Computed values

Within PET-OMat-S (machine-learned potential), a 2D sheet of AlBN₂ (remark: doubtful: the cell and its end members may not have kept one structure) is found to have a mixing enthalpy ΔH_mix with respect to BN and AlN in the same 2D structure of 268.9 meV atom⁻¹.